ωB97M-V/SMD//B3LYP-D4 predicts that the second transition state in the aqueous cleavage of the Si-Si bond of SiH-Si at a corner of a ten-atom cage cut from silicon and capped with H, as on a (111) face (a cluster model of silicon) by water (helped by H3PO4) (3 further explicit waters, etchant at 1 mol/L, associative path; at this point: Si-Si breaks) has a WBI of the Si–Si bond to the leaving group of 0.24, an IAO-derived charge of the silicon center of 0.61 e and an IAO atomic charge on the departing Si atom of -0.26 e.

ωB97M-V/SMD//B3LYP-D4 predicts that the second intermediate on the aqueous HF2⁻ pathway for breaking the Si-Si bond of the SiH(SiH3)2-SiH3 silicon cluster (6 further explicit waters, etchant at 1 mol/L, associative path; at this point: with the bond broken and a new group on the center) has a WBI of the Si–Si bond to the leaving group of 0.06, an IAO-derived charge of the silicon center of 0.66 e, an IAO atomic charge on the departing Si atom of -0.20 e and a Si-F Wiberg bond order (new bond) of 0.53.

ωB97M-V/SMD//B3LYP-D4 predicts that the intermediate in the aqueous oxidation of the Si-Si bond of Si(OH)3-Si(GeH3)3 (a cluster model of SiGe) by H2O2 (3 further explicit waters, etchant at 1 mol/L, multistep oxidation; at this point: adduct) has a WBI of the Si–Si bond to the leaving group of 0.80, an IAO-derived charge of the silicon center of 1.55 e and an IAO atomic charge on the departing Si atom of -0.12 e.

ωB97M-V/SMD//B3LYP-D4 gives the second transition state in the aqueous cleavage of the Si-Si bond of SiH3-SiH3 (a cluster model of silicon) by NH2O⁻ (3 further explicit waters, etchant at 1 mol/L, associative path; at this point: Si-O forms and Si-Si breaks) (remark: the vibrations don't confirm a saddle) a WBI of the Si–Si bond to the leaving group of 0.06, an IAO-derived charge of the silicon center of 0.98 e and an IAO atomic charge on the departing Si atom of -0.28 e.

ωB97M-V/SMD//B3LYP-D4 gives the second transition state in the aqueous cleavage of the Si-Si bond of Si(OH)3-Si(GeH3)3 (a cluster model of SiGe) by OH⁻ (3 further explicit waters, etchant at 1 mol/L, associative path; at this point: Si-Si breaks) a WBI of the Si–Si bond to the leaving group of 0.49, an IAO-derived charge of the silicon center of 1.73 e and an IAO atomic charge on the departing Si atom of -0.28 e.

ωB97M-V/SMD//B3LYP-D4 gives the first transition state in the aqueous cleavage of the Si-Si bond of SiH(SiH3)(OH)-SiH3 (a cluster model of silicon) by HF with H3O⁺ (3 further explicit waters, etchant at 1 mol/L, its parts already together, associative path; at this point: Si-F forms and H transfer) a WBI of the Si–Si bond to the leaving group of 0.87, an IAO-derived charge of the silicon center of 0.81 e, an IAO atomic charge on the departing Si atom of 0.23 e and a Wiberg bond index (WBI) for the incipient Si–F bond of 0.24.